[r2SCAN+rVV10 with HSE06 band edges] MnIr(112) [P4/mmm]/Nd2S3(100) [Pnma] interface (remark: this method failed a lab check: a barrier's change between two metals on one substrate; 4f levels left out): electron barrier height = -0.171 eV, hole barrier height = 1.60 eV